{"formula": "ordered Hg0.5Cd0.5Te", "sg": "R32", "xc": "r2SCAN+rVV10", "crystallographic density D_x [g/cm3]": 5.42, "energy relative to the most stable decomposition products [meV atom⁻¹]": 154, "cohesive energy E_c [eV per atom]": 1.95}
{"formula": "KNaRu4As4", "sg": "P4/mmm", "xc": "r2SCAN", "crystallographic density D_x [g/cm3]": 6.47, "energy relative to the most stable decomposition products [meV atom⁻¹]": -7, "cohesive energy E_c [eV per atom]": 4.33, "density of states at the Fermi level [per eV per atom]": 0.28}
{"formula": "cubic CsFeO2", "xc": "r2SCAN", "crystallographic density D_x [g/cm3]": 4.79, "cohesive energy E_c [eV per atom]": 4.53}
{"formula": "Na3AsF6", "sg": "Aem2", "xc": "r2SCAN", "crystallographic density D_x [g/cm3]": 3.02, "energy relative to the most stable decomposition products [meV atom⁻¹]": 29, "cohesive energy E_c [eV per atom]": 3.80}
{"formula": "LaPt2Si2", "sg": "P4/nmm", "case": "no spin", "xc": "r2SCAN", "crystallographic density D_x [g/cm3]": 10.62, "cohesive energy E_c [eV per atom]": 6.11, "density of states at the Fermi level [per eV per atom]": 0.49}
{"formula": "MgCu2Be3", "sg": "P6/mmm", "xc": "r2SCAN", "crystallographic density D_x [g/cm3]": 4.36, "energy relative to the most stable decomposition products [meV atom⁻¹]": 70, "cohesive energy E_c [eV per atom]": 3.55, "density of states at the Fermi level [per eV per atom]": 0.26}
{"formula": "La2PoI2", "sg": "P-3m1", "xc": "vdW-DF-cx", "crystallographic density D_x [g/cm3]": 6.33, "density of states at the Fermi level [per eV per atom]": 0.66}
{"formula": "Li5Ga2", "sg": "R-3m", "xc": "PBE", "crystallographic density D_x [g/cm3]": 2.62, "energy relative to the most stable decomposition products [meV atom⁻¹]": -2, "cohesive energy E_c [eV per atom]": 2.16, "density of states at the Fermi level [per eV per atom]": 0.33}